Q: What does LDA give for polar orthorhombic (Pca21) HfO2 with Mg on 3.12% of the cation sites and compensating vacancies on 1.56% of the O sites ((001) film at -1% biaxial strain, one quasi-random Hf31MgO63 cell, uniform polarization reversal through the tetragonal structure) (remark: not checked against measurements)?
A: The energy barrier to polarisation reversal, ΔEb is 63.7 meV per formula unit, the energy difference between the reversed and initial states at fixed dopant positions is 9.9 meV per formula unit and the spontaneous polarization Ps (half the switched charge along c) is 55.3 μC/cm².

Q: What does PBE0-D3(BJ)//ωB97X-D3(BJ) give for the gas-phase dissociative electron attachment e⁻ + TiF(NMe2) → TiF + NMe2⁻ (remark: not checked against measurements)?
A: The Eth (thermochemical, 0 K) is 3.02 eV.

Q: What does HSE06 (partly with r2SCAN force constants) + T-matrix and Boltzmann transport give for substitutional Sn on the Si site (Sn_Si) in beta-Si3N4 (#176) (neutral defect, directionally averaged) (remark: the same calculation in r2SCAN missed its lab check; may not be converged in the phonon mesh; this method makes the pure crystal's conductivity far too high)?
A: The lattice thermal conductivity (LTC) with 1 × 10^17 defects/cm^3 at T = 300 K is 203 W/m-K, the κL at 300 K with 1 × 10¹⁸ defects/cm³ is 194 W/m-K, the phonon contribution to the thermal conductivity at 300 K with 1 × 10¹⁹ defects per cm³ is 148 W/m-K and the lattice thermal conductivity at 300 K for a defect concentration of 1 × 10²⁰ cm⁻³ is 69.2 W/m-K.

Q: What does PBEsol ΔSCF on HSE06 geometries give for a Si atom (bonded to 4 Si at 2.34 to 2.58 Å; 0.7 Å from the defect's centre; 4.5 Å into the Si from the interface) at a Si vacancy (charge -1; spin moment 1 μB; 5.1 Å into the Si from the interface) in a stack of Si4O5N2 on Si(001) (remark: atoms' shifts narrowly missed their lab check; one small model of the interface; atoms move off their sites; the defect has rebonded away from its first site; includes a move of the unpaired electrons, which photoemission may not show; the frozen core made Si's shifts 12% too large in test molecules)?
A: The final-state contribution to the Si 2p core-level shift relative to the mean line inside defect-free Si is -0.25 eV.

Task: estimate the r2SCAN+rVV10 on rescaled rev-vdW-DF2 geometries result for Ti in place of one Ru atom in the top plane of the Ru(0001) surface (remark: the same calculation in rev-vdW-DF2 missed its lab check on pure metals).
Answer: E_f(Ti_Ru) with respect to solid Ti and Ru -1.55 eV and segregation energy relative to the equivalent site 4.2 Å below the surface (negative if this site is favored) -0.51 eV

Task: estimate the r²SCAN result for P at a substitutional site (P_Nb) in cubic Nb (#229).
Answer: point-defect relaxation volume from a 216-site supercell calculation -7.7 Å^3, nearest defect atom–Nb distance 2.82 Å and Q_Bader(P), defect atom -1.41 e

Q: What does r2SCAN+rVV10 give for polar orthorhombic (Pca21) HfO2 (clamped to the polar phase's (011) plane at -2% biaxial strain, in its own lowest orientation) (remark: not checked against measurements)?
A: The energy difference from the polar Pca2_1 film, E − E_film(Pca2_1) is 0.0 meV per formula unit.

Task: estimate the r2SCAN+rVV10 result for a Cl atom (bonded to Mo; one of 2 alike) of intact adsorbed MoO2Cl2 on Mo(110) surface with a 1/2 ML (2×1) oxygen overlayer in threefold sites (at a coverage of 0.89/nm²) (remark: partly dissociated, with a bond stretched by over 18%).
Answer: d(Cl–Mo) 2.27 Å and z − z(top heavy atom of the adsorbate-free surface) 2.8 Å

Q: What does r²SCAN give for N-doped Pca2₁ HfO2 with N substituting on 3.12% of the anion sublattice and compensating O vacancies on 1.56% of O sites (epitaxial (111) film, +2% in-plane biaxial strain, Hf32O61N2 supercell, single domain, 1 = long axis, 3 = direction of P with fluorite as reference) (remark: not checked against measurements)?
A: The e33 is -1.26 C/m2, the e31 is -2.86 C/m2, the e32 is -1.66 C/m2, the e15 is -0.53 C/m2 and the e24 is 0.54 C/m2.

Q: What does r2SCAN+rVV10 give for an isolated slab with 6 metal-atom layers built from bulk P21/c Hf0.5Zr0.5O2 in the (100) orientation (alternating Hf/Zr layers, coverage of 2 HCl per 27 Å² surface cell on each side) (remark: not checked against measurements)?
A: The mean cation Bader charge QB in cation layer 1 from the surface, averaged over the upper and lower faces is 2.62 e, the mean cation Bader charge QB in cation layer 2 from the surface, averaged over the upper and lower faces is 2.67 e and the mean cation Bader charge QB in cation layer 3 from the surface, averaged over the upper and lower faces is 2.66 e.

Q: What does HSE06+rVV10 on r2SCAN+rVV10 geometries give for Sn single atom on pristine 1T-phase PtS2 monolayer, free-standing (remark: not checked against measurements; a trap on the path costs more to leave)?
A: The Eb for penetration through the sheet, from the landing site is 2.56 eV.

Q: What does harmonic transition-state theory on rev-vdW-DF2 give for the reaction Mo(NH2)F4* → MoF4* + NH2* on Mo/N-terminated β-Mo2N(001) (remark: this method missed its lab check on barriers; the program warned about an electronic state)?
A: The lg(k_fwd/s⁻¹) at 200 °C is 2.7, the lg(k_fwd/s⁻¹) at 300 °C is 4.6, the lg(k_fwd/s⁻¹) at 400 °C is 5.9 and the log10(k_rev/s⁻¹) at 300 °C, per site at unit coverages is 5.4.

Q: What does PBEsol give for N in an interstitial site of the Σ3 (112)[1-10] symmetrical tilt boundary in CsCl-structured NiAl (1 solute atom per 0.80 nm²) (remark: not checked against measurements)?
A: The Rice-Wang strengthening energy per solute atom (positive = strengthening, negative = embrittling), solute in its most stable site on either fracture surface is -1.02 eV.

Q: What does rev-vdW-DF2 give for the dissociation of adsorbed CH3CH(CH3)OH into adsorbed CH3CH(CH3)O and H on Ir(111) (remark: not checked against measurements)?
A: The ΔE of reaction with adsorbates at infinite separation is 0.05 eV.

Q: What does RPBE//rev-vdW-DF2 give for SiH2SiH2 surface species on an WSi2(112) slab (tetragonal, Si-terminated) (remark: the same calculation in rev-vdW-DF2 missed its lab check; some starts fell apart, so it may be short-lived)?
A: The ΔE_form (ref. SiH4(g) and H2(g)) is -0.68 eV.

Task: estimate the scalar-relativistic MP2 result for a pair of neutral I and Ta atoms in vacuum (lowest electronic state found, classical scattering, repulsive part of the potential, vs. center-of-mass energy) (remark: not checked against measurements; less sure, as one determinant describes the pair poorly).
Answer: MTCS at 100 eV 5.81 Å², MTCS at 300 eV 3.71 Å² and MTCS at 1000 eV 2.11 Å²

Q: What does ωB97X-D3(BJ) give for gaseous Te(tBu)2 (name: bis(tert-butyl)tellurium)?
A: The center–ligand internuclear distance R(Te–C) is 2.164 Å and the bond angle ∠(C–Te–C) is 106 °.

Q: What does DD-PBE0 on HSE06 geometries give for interstitial Ru (Ru_i) in Si (charge -1, spin 1/2, about D2d symmetry, nucleus: Ru with 10 Si at 2.44 to 2.73 Å, part of the defect and with the most spin)?
A: The ∫(ρ↑ − ρ↓) dV over the atom's Voronoi cell is 0.524 electrons.

Task: estimate the rev-vdW-DF2 on r2SCAN+rVV10 geometries result for one Au adatom on free-standing monolayer 1H-MoS2 with three vacant S columns around one ring (remark: the same calculation in r2SCAN+rVV10 missed its lab check).
Answer: binding energy at the most stable site, relative to the free atom (positive = bound) 4.03 eV, transition-state energy relative to the isolated atom, for passage through the sheet -2.40 eV, energy relative to an adatom on the pristine sheet at its deepest site -3.13 eV and ΔETS for passing through the sheet (ref. adatom on pristine sheet) -1.50 eV

Q: What does DD-PBE0 on HSE06 geometries give for substitutional Cr on the Ga site (Cr_Ga) in monoclinic InGaZnO4 (indium gallium zinc oxide) (#10) (Ga and Zn ordered in rows, charge +2, spin 1/2, about Cs symmetry, nucleus: In with 6 O at 2.13 to 2.27 Å, 3.61 Å from the atom with the most spin, mean of 2 alike)?
A: The ∫(ρ↑ − ρ↓) dV over the atom's Voronoi cell is 0.003 electrons.

Q: What does r2SCAN (VASP) give for Ga-site Zn at the (111) ISF in cubic GaAs (gallium arsenide) (#216) (charge state -1)?
A: The Bader charge of Zn at the site nearest the fault plane is 0.6 e, the d_min(Zn–As) at the site closest to the fault plane is 2.443 Å, the Zn off-site displacement (site nearest the fault plane) is 0.02 Å, the zinc Bader net charge away from the fault (bulk-like site) is 0.5 e, the shortest Zn–As bond length far from the fault is 2.433 Å and the off-center displacement of Zn far from the fault is 0.01 Å.

Task: estimate the BEEF-vdW on rescaled rev-vdW-DF2 geometries result for outward migration of nitrogen at the Al/Sc-terminated (111) surface of Al3Sc (initial state: most stable subsurface site down to 2.15 Å, final state: most stable surface site, 1.1 N atoms nm⁻²) (remark: not checked against measurements).
Answer: effective barrier for the overall process, ZPE not included 0.38 eV

Task: estimate the ωB97M-V//r2SCAN+rVV10 result for the reaction O-H* + Hf(NMe2)4 → O-Hf(NMe2)3* + HNMe2 (Hf(NMe2)4 = tetrakis(dimethylamido)hafnium) at a full inhibitor layer of methanesulfonic acid (bound by MeSO3H + OH* → CH3SO3* + H2O; 3.4 per nm²) on a-SiO2 with a surface OH coverage of 4.1 per nm² (surface cell area 1.45 nm²) (remark: not checked against measurements; from a constrained structure, not a true saddle; one patch of a glass that a learned potential made; the slab has a lower form).
Answer: transition-state energy relative to the separated reactants 0.56 eV and activation barrier from the adsorbed state 1.56 eV

Q: What does r²SCAN give for a single N-for-O substitution in an amorphous oxide with cation composition In:Ga:Zn = 1:2:1 (where the host O had bonds of 1.86 Å to Ga and 2.06 and 2.16 Å to In, Fermi level at the bottom of the conduction band, with respect to 1/2 N2 and 1/2 O2) (remark: a learned potential made the glass; not checked against measurements, and a related check on crystals missed; one site in one model; may include the glass's own relaxation)?
A: The E_f (q = +1) is 5.51 eV and the E_f (q = -1) is 4.13 eV.